Simulation summary

TASK on r2SCAN geometries gives InGaZnO4 (R3m) with Sb on 4% of the Zn sites (4.9×10²⁰ cm⁻³) (crystal with Ga and Zn in separate layers, periodic array of neutral dopants, at the undoped r2SCAN lattice, site symmetry m, no spin-orbit coupling) (remark: not checked against measurements) a band velocity relative to the undoped band's (corrected for the array's band folding, at the Fermi surface) of 0.92, a spectral weight kept by the unfolded band (at the Fermi surface) of 93 %, a share of the band on Sb (at the Fermi surface) of 1.4 % and a share of the band on the replaced atom before doping (at the Fermi surface) of 0.3 %.
TASK on r2SCAN geometries predicts that heavily doped AlSb (F-43m) with 1.56% substitution of Al by Mg ([Mg] = 2.7×10²⁰ cm⁻³) (periodically repeated neutral impurity, at the pure host's r2SCAN+rVV10 lattice constants, SOC not included) (remark: not checked against measurements) has a band velocity relative to the undoped band's (corrected for the array's band folding, at the Fermi surface) of 0.94, a spectral weight kept by the unfolded band (at the Fermi surface) of 92 %, a share of the band on Mg (at the Fermi surface) of 0.4 % and a share of the band on the replaced atom before doping (at the Fermi surface) of 0.2 %.
r²SCAN gives heavily doped InAs (F-43m) with 1.56% substitution of As by P ([P] = 2.8×10²⁰ cm⁻³) (periodically repeated neutral impurity, at the pure host's r2SCAN+rVV10 lattice constants, SOC not included) (remark: not checked against measurements) a band velocity relative to the undoped band's (corrected for the array's band folding, conduction band, at the level that one electron per dopant would reach) of 1, a spectral weight kept by the unfolded band (conduction band, at the level that one electron per dopant would reach) of 100 %, a share of the band on P (conduction band, at the level that one electron per dopant would reach) of 0.8 % and a share of the band on the replaced atom before doping (conduction band, at the level that one electron per dopant would reach) of 0.6 %.
LAK on r2SCAN geometries predicts that the R3m phase of InGaZnO4 with lead impurities occupying 6.25% of the zinc lattice sites (7.7×10²⁰ per cm³) (Ga and Zn ordered into separate layers, periodic C_1h impurity centers in the neutral charge state, lattice vectors from r2SCAN before doping, SOC off) (remark: not checked against measurements) has a band velocity relative to the undoped band's (corrected for the array's band folding, conduction band, at the level that one electron per dopant would reach) of 0.89, a spectral weight kept by the unfolded band (conduction band, at the level that one electron per dopant would reach) of 89 %, a share of the band on Pb (conduction band, at the level that one electron per dopant would reach) of 1.9 % and a share of the band on the replaced atom before doping (conduction band, at the level that one electron per dopant would reach) of 0.5 %.
LAK on r2SCAN geometries gives Se-substituted BP (F-43m, P-site dopant fraction 3.12%, dopant concentration 1.3×10²¹ cm⁻³) (periodic charge-neutral doping, pristine r2SCAN lattice constants, SOC not included) (remark: not checked against measurements) a band velocity relative to the undoped band's (corrected for the array's band folding, at the Fermi surface) of 0.95, a spectral weight kept by the unfolded band (at the Fermi surface) of 88 %, a share of the band on Se (at the Fermi surface) of 4.9 % and a share of the band on the replaced atom before doping (at the Fermi surface) of 2.0 %.
LAK on r2SCAN geometries gives BP (F-43m) with C on 6.25% of the B sites (2.7×10²¹ cm⁻³) (periodic array of neutral dopants, at the undoped r2SCAN lattice, no spin-orbit coupling) (remark: not checked against measurements) a band velocity relative to the undoped band's (corrected for the array's band folding, at the Fermi surface) of 0.97, a spectral weight kept by the unfolded band (at the Fermi surface) of 80 %, a share of the band on C (at the Fermi surface) of 7.5 % and a share of the band on the replaced atom before doping (at the Fermi surface) of 2.3 %.
TASK on r2SCAN geometries gives beta-Ga2O3 (C2/m) containing 3.2×10²¹ phosphorus atoms per cubic centimeter in place of 8.33% of its gallium atoms (neutral dopant in a periodic supercell, site coordinated by 4 O, undoped r2SCAN lattice parameters, Cs site symmetry, without SOC) (remark: not checked against measurements; another form is close in energy, and other methods may prefer it) a band velocity relative to the undoped band's (corrected for the array's band folding, conduction band, at the level that one electron per dopant would reach) of 0.92, a spectral weight kept by the unfolded band (conduction band, at the level that one electron per dopant would reach) of 81 %, a share of the band on P (conduction band, at the level that one electron per dopant would reach) of 2.9 % and a share of the band on the replaced atom before doping (conduction band, at the level that one electron per dopant would reach) of 4.0 %.
LAK on r2SCAN geometries gives rutile GeO2 (P42/mnm) doped with Sb on 6.25% of the Ge sites (2.2×10²¹ cm⁻³) (periodic charge-neutral doping, pristine r2SCAN lattice constants, SOC not included) (remark: not checked against measurements) a band velocity relative to the undoped band's (corrected for the array's band folding, at the Fermi surface) of 0.99, a spectral weight kept by the unfolded band (at the Fermi surface) of 89 %, a share of the band on Sb (at the Fermi surface) of 14 % and a share of the band on the replaced atom before doping (at the Fermi surface) of 3.4 %.
LAK on r2SCAN geometries predicts that Te-substituted BAs (F-43m, As-site dopant fraction 6.25%, dopant concentration 2.3×10²¹ cm⁻³) (periodic charge-neutral doping, pristine r2SCAN lattice constants, SOC not included) (remark: not checked against measurements) has a band velocity relative to the undoped band's (corrected for the array's band folding, at the Fermi surface) of 0.99, a spectral weight kept by the unfolded band (at the Fermi surface) of 98 %, a share of the band on Te (at the Fermi surface) of 10 % and a share of the band on the replaced atom before doping (at the Fermi surface) of 3.5 %.
LAK on r2SCAN geometries gives Se-substituted BP (F-43m, P-site dopant fraction 6.25%, dopant concentration 2.7×10²¹ cm⁻³) (periodic charge-neutral doping, pristine r2SCAN lattice constants, SOC not included) (remark: not checked against measurements) a band velocity relative to the undoped band's (corrected for the array's band folding, at the Fermi surface) of 0.98, a spectral weight kept by the unfolded band (at the Fermi surface) of 91 %, a share of the band on Se (at the Fermi surface) of 7.1 % and a share of the band on the replaced atom before doping (at the Fermi surface) of 4.0 %.
TASK on r2SCAN geometries predicts that heavily doped InP (F-43m) with 1.56% substitution of In by C ([C] = 3.1×10²⁰ cm⁻³) (dopants neutral and periodically arranged, cell fixed at undoped r2SCAN+rVV10, Wyckoff site symmetry 3m, no SOC) (remark: not checked against measurements; another form is close in energy, and other methods may prefer it) has a band velocity relative to the undoped band's (corrected for the array's band folding, conduction band, at the level that one electron per dopant would reach) of 0.97, a spectral weight kept by the unfolded band (conduction band, at the level that one electron per dopant would reach) of 62 %, a share of the band on C (conduction band, at the level that one electron per dopant would reach) of 0.5 % and a share of the band on the replaced atom before doping (conduction band, at the level that one electron per dopant would reach) of 0.9 %.
r²SCAN gives wurtzite CdS (P63mc) with In on 6.25% of the Cd sites (1.2×10²¹ cm⁻³) (periodic array of neutral dopants, at the undoped r2SCAN+rVV10 lattice, no spin-orbit coupling) (remark: not checked against measurements; the mass is rough, as the band is strongly mixed) a band velocity relative to the undoped band's (corrected for the array's band folding, at the Fermi surface) of 0.94.
TASK on r2SCAN geometries predicts that heavily doped GaP (F-43m) with 1.56% substitution of Ga by Si ([Si] = 3.9×10²⁰ cm⁻³) (periodic charge-neutral doping, pristine r2SCAN lattice constants, SOC not included) (remark: not checked against measurements) has a band velocity relative to the undoped band's (corrected for the array's band folding, at the Fermi surface) of 0.93, a spectral weight kept by the unfolded band (at the Fermi surface) of 81 %, a share of the band on Si (at the Fermi surface) of 4.2 % and a share of the band on the replaced atom before doping (at the Fermi surface) of 0.9 %.
r²SCAN gives rutile GeO2 (P42/mnm) with Zr on 2.08% of the Ge sites (7.5×10²⁰ cm⁻³) (periodic array of neutral dopants, at the undoped r2SCAN lattice, no spin-orbit coupling) (remark: not checked against measurements) a band velocity relative to the undoped band's (corrected for the array's band folding, conduction band, at the level that one electron per dopant would reach) of 0.98, a spectral weight kept by the unfolded band (conduction band, at the level that one electron per dopant would reach) of 96 %, a share of the band on Zr (conduction band, at the level that one electron per dopant would reach) of 0.2 % and a share of the band on the replaced atom before doping (conduction band, at the level that one electron per dopant would reach) of 1.2 %.